At the r²SCAN level, NaZn(CO3)(OH) in Pc shows a powder SHG coefficient of 1.26 pm/V, a d_max for E(2ω) ∥ E(ω) of 1.89 pm/V and a Miller's delta of 0.320 pm/V.
According to r2SCAN+U, BaFe2(P2O7)2 in P-1 (at 600 K) has an intragranular κ_lat along the a axis (grain size 100 nm) of 1.6 W/mK, a lattice thermal conductivity along the b axis within a single 100 nm grain of 1.6 W/mK and a lattice thermal conductivity κL of an individual 100 nm crystallite along the c axis of 1.5 W/mK.
At the r²SCAN level, Sm3Si2O6Cl5 in C2/m (remark: has imaginary modes; without LO-TO splitting) shows a highest phonon wavenumber at q = 0 (without LO–TO splitting) of 1119 cm^-1.
According to r²SCAN, calcite-type MgCO3 has an ωLO,max of 1606 cm^-1.
According to r2SCAN+rVV10, ordered AlSb0.5P0.5 in P-4m2 (at 600 K) has an intragranular κ_lat along the a axis (grain size 100 nm) of 11 W/mK, a lattice thermal conductivity along the b axis within a single 100 nm grain of 11 W/mK and a lattice thermal conductivity κL of an individual 100 nm crystallite along the c axis of 6.1 W/mK.
According to r²SCAN, GaPSeS3 in P1 (remark: signs depend on the cell's orientation) has a SHG coefficient d22 of -3.07 pm/V, a SHG coefficient d16 of -1.91 pm/V, a SHG coefficient d12 of 1.06 pm/V and a SHG coefficient d33 of 0.31 pm/V.
According to r²SCAN, BaMg2(PO4)2 in R-3 (at 300 K) has an intragranular κ_lat along the a axis (grain size 100 nm) of 4.9 W/mK, a lattice thermal conductivity along the b axis within a single 100 nm grain of 4.9 W/mK and a lattice thermal conductivity κL of an individual 100 nm crystallite along the c axis of 1.5 W/mK.
At the r²SCAN level, La4O4S3 in Amm2 shows a max. longitudinal piezo coefficient e of 0.43 C/m², a longitudinal piezoelectric d constant maximised over direction of 11.8 pC/N, a largest shear piezoelectric modulus d of 30.0 pC/N, a hydrostatic piezoelectric strain coefficient (magnitude) of 0.1 pC/N, a largest longitudinal piezoelectric voltage constant of 68.0 mV m/N and a largest squared thickness coupling factor of 0.9 %.
According to r²SCAN, Cu2Cr3HfS8 in Pmna (at 600 K) has an ω at 50% κph accumulation (100 nm grains) of 47 cm^-1 and an ω at 90% κph accumulation (100 nm grains) of 143 cm^-1.
At the HSE06 level, electrons in HoAgSn in P63mc shows a thermopower at 900 K for a doping level of 1e+18 cm⁻³ of -26 μV/K, a thermopower at 900 K for a doping level of 1e+19 cm⁻³ of -26 μV/K, a thermopower at 900 K for a doping level of 1e+20 cm⁻³ of -27 μV/K and a thermopower at 900 K for a doping level of 1e+21 cm⁻³ of -32 μV/K.
At the r2SCAN and r2SCAN+rVV10 level, Ag2HgSnS4 in Pmn21 shows an ωLO,max of 360 cm^-1.
According to r2SCAN+rVV10 and r2SCAN, mercury cadmium sulfide (Hg2CdS3) in Cmc21 has an elastic stiffness constant C11 of 81.6 GPa, an elastic stiffness constant C12 of 55.3 GPa, an elastic stiffness constant C13 of 48.0 GPa, an elastic stiffness constant C22 of 81.6 GPa, an elastic stiffness constant C23 of 48.3 GPa and an elastic stiffness constant C33 of 93.2 GPa.
According to r2SCAN+U, LaCoTeO6 in P312 has a Fröhlich α (electrons) of 5.66, a Frohlich coupling strength for holes of 5.13, a stabilisation energy of the hole polaron of 284 meV, a hole polaron effective mass of 15 m₀ and a ⟨ħω_LO⟩ of 51 meV.
According to r2SCAN and r2SCAN+rVV10, SnNTe in P21/c (remark: has imaginary modes) has an optical dielectric constant of 21.7, a refractive index (RI) of 4.66, a n_max − n_min of 3.653, a normal-incidence reflectance below the band gap of 0.418, an electronic dipole polarizability of 20.1 Å³ per formula unit and an ωLO,max of 163 cm^-1.
At the r2SCAN and HSE06 level, gadolinium manganese aluminum sulfide (Gd3MnAlS7) in P63 (remark: signs depend on the cell's orientation) shows a piezoelectric stress coefficient e14 of 0.01 C/m², a piezoelectric stress coefficient e15 of 0.02 C/m², a piezoelectric stress coefficient e31 of -0.07 C/m² and a piezoelectric stress coefficient e33 of -1.21 C/m².
At the HSE06 + spin-orbit coupling level, electrons in inverse spinel Mg2SnO4 in Imma shows a thermopower at 600 K for a doping level of 1e+18 cm⁻³ of -440 μV/K, a thermopower at 600 K for a doping level of 1e+19 cm⁻³ of -247 μV/K and a thermopower at 600 K for a doping level of 1e+20 cm⁻³ of -89 μV/K.
According to r²SCAN, CuBO2 in I-42d has an average on-site force constant of Cu of 70 N/m, an average on-site force constant of B of 405 N/m and an average on-site force constant of O of 338 N/m.
According to r2SCAN+rVV10, GaTeS3 in P21/c (at 300 K) has a lattice thermal conductivity κL in the a direction of 0.67 W/mK, a lattice thermal conductivity κl in the b direction of 0.93 W/mK and a LTC along the c-axis of 1.2 W/mK.
At the r2SCAN + spin-orbit coupling level, holes in Ba3SbBO3 in P63/mmc shows a maximum power factor divided by relaxation time at 300 K of 22 ×10¹⁰ W/(m K² s), a maximum power factor divided by relaxation time at 600 K of 29 ×10¹⁰ W/(m K² s) and a maximum power factor divided by relaxation time at 900 K of 29 ×10¹⁰ W/(m K² s).
According to HSE06 + spin-orbit coupling, holes in BaZn3V2O8(OH)2 in R-3m has a maximum power factor divided by relaxation time at 300 K of 14 ×10¹⁰ W/(m K² s), a maximum power factor divided by relaxation time at 600 K of 28 ×10¹⁰ W/(m K² s) and a maximum power factor divided by relaxation time at 900 K of 36 ×10¹⁰ W/(m K² s).
At the r²SCAN level, ordered BeTe0.5Se0.5 in P-4m2 (at 600 K) shows a frequency at 50% cumulative lattice thermal conductivity of 82 cm^-1 and a frequency at 90% cumulative lattice thermal conductivity of 148 cm^-1.
At the r2SCAN + spin-orbit coupling level, holes in Ca2TiSiO6 in Fm-3m shows a maximum power factor divided by relaxation time at 300 K of 30 ×10¹⁰ W/(m K² s), a maximum power factor divided by relaxation time at 600 K of 68 ×10¹⁰ W/(m K² s) and a maximum power factor divided by relaxation time at 900 K of 95 ×10¹⁰ W/(m K² s).
According to r2SCAN + spin-orbit coupling, holes in CaCl2-type CaBr2 in Pnnm has a thermopower at 900 K for a doping level of 1e+18 cm⁻³ of 776 μV/K, a thermopower at 900 K for a doping level of 1e+19 cm⁻³ of 578 μV/K, a thermopower at 900 K for a doping level of 1e+20 cm⁻³ of 384 μV/K and a thermopower at 900 K for a doping level of 1e+21 cm⁻³ of 213 μV/K.
According to r2SCAN+U, 2H-CuFeO2 in P63/mmc has an average linear thermal expansion coefficient at 100 K of 1.7 10⁻⁶/K, an average linear thermal expansion coefficient at 200 K of 4.5 10⁻⁶/K, an average linear thermal expansion coefficient at 300 K of 6.1 10⁻⁶/K, an average linear thermal expansion coefficient at 400 K of 6.9 10⁻⁶/K, an average linear thermal expansion coefficient at 500 K of 7.3 10⁻⁶/K and an average linear thermal expansion coefficient at 700 K of 7.7 10⁻⁶/K.